Calculated properties

According to transition-state theory on HSE06-D3(BJ)//r2SCAN+rVV10, the reaction O-[C4H12NSi]* + Ru(acac)3 → O-Ru(acac)2* + [C4H12NSi]acac (Ru(acac)3 = tris(acetylacetonato)ruthenium) at a full inhibitor layer of bis(dimethylamino)dimethylsilane (bound by SiMe2(NMe2)2 + H* → SiC4H12N* + C2H7N; 0.7 per nm²) on methylated a-SiO₂ slab modeling SiOCH, bearing 2.8 Si-CH₃ groups and 1.4 OH groups per nm² (1.45 nm² supercell, gas pressure 10 Pa) (remark: not checked against measurements; a higher saddle may lie on the way; crowded by its periodic images; one patch of a glass that a learned potential made; the slab may have a lower form; with estimated vibrations) has a log10 k_fwd (k_fwd in s⁻¹, adsorbed reactant) at 250 °C of -26.8.